DFT results

r²SCAN+rVV10 run on bare Ru(0001) surface, H2 adsorbed on a full inhibitor layer of acetylacetone (enol) (bound by Hacac → C5H7O2* + ½ H2; 2.5 per nm²), 1.57 nm² cell (remark: this method missed its lab check on layers' densities and losses; the adsorbed molecule has a nearly broken bond) finished: E_ads of the molecule (negative = bound) = -0.48 eV
ωB97M-V/SMD//B3LYP-D4 run on second intermediate in the aqueous cleavage of the Ge-O bond of Ge(OH)3-OH by HF2⁻, 3 further explicit waters, etchant at 1 mol/L, associative path; at this point: adduct finished: bond order (Wiberg) of the Ge–O linkage to the departing fragment = 0.41, IAO atomic charge at the Ge centre = 1.76 e, intrinsic atomic orbital (IAO) charge of the departing oxygen = -0.72 e, Wiberg bond index of the newly formed Ge–F bond = 0.49
HSE06 on r²SCAN geometries run on amorphous In-Ga-Zn oxide (In:Ga:Zn = 5:1:6), Zn atom (bonded to 5 O; 3.70 Å from the defect) at an O vacancy (charge +2; the missing O was bonded to 1 In, 1 Ga and 2 Zn; nearest metals In at 2.2 Å, Zn at 2.6 Å, Zn at 2.8 Å, Ga at 2.9 Å and Zn at 3.0 Å) (remark: such values missed their lab check; a learned potential made the glass; the structure isn't a minimum in HSE06) finished: ⁶⁷Zn quadrupolar coupling constant C_Q = 13.9 MHz
RPBE//r²SCAN+rVV10 run on (111) face of TiN with a complete fluorine adlayer in the bulk-continuation nitrogen sites, HfCl4 adsorbed, 0.93 nm² cell (remark: not checked against measurements) finished: E_ads of the molecule (negative = bound) = 0.26 eV
scalar-relativistic r²SCAN run on isolated system of one neutral carbon atom and one neutral copper atom, lowest electronic state found, spin-unrestricted finished: ⟨S**2⟩ at r = 1.5 Å = 3.78
PBE0-D3(BJ) run on the gas-phase reaction YCp3(thf) → YCp3 + THF, thf: tetrahydrofuran finished: r(Y-O), leaving ligand, reactant geometry = 2.497 Å, summed Wiberg-Mayer bond order to the departing ligand = 0.26, relaxed force constant of the cleaved bond, before cleavage = 46 N/m, sum of Bader atomic charges over the leaving ligand in the reactant = 0.02 e, vertical electronic dissociation energy (unrelaxed fragments) = 89 kJ mol⁻¹
B3LYP-D4/C-PCM with no outer waters run on [Co(H2O)6]2+ cation in aqueous media, octahedral, quartet finished: d_min(Co–OH2) = 2.112 Å, d_max(Co–OH2) = 2.126 Å
PBE0-D3(BJ)//ωB97X-D3(BJ) run on gas-phase dissociative electron attachment e⁻ + Se(OH)(OMe) → Se(OMe) + OH⁻ (remark: not checked against measurements) finished: E_th (thermochemical, 0 K) = 1.21 eV